With HSE06+D3(BJ), we obtain for S₈O [Pca2₁, orthorhombic] (at 4 GPa) a calculated minimum vertical band gap of 3.067 eV.

With LDA, we obtain for GaYN₂ [R-3m, rhombohedral] a cell volume per atom of 12 Å³ per atom.

Calculations on AuAgCu₈ [P2/m, monoclinic] with r2SCAN yield an electronic DOS in a window of about ±0.2 eV centered on the Fermi energy of 0.273 states/eV per atom.

Calculations on AlMn₂CrB₄ [Pmmm, orthorhombic] with HSE06 yield a formation energy of 0.1 eV atom⁻¹.